First-principles data

Within DFT-HSE06, the point defect B_{O} in wurtzite beryllia (space group P63mc, #186) (remark: this charge state isn't settled) is found to have a shortest B–Be bond length, q = -3 of 1.70 Å and a B displacement from the ideal lattice site, charge state -3 of 0.23 Å.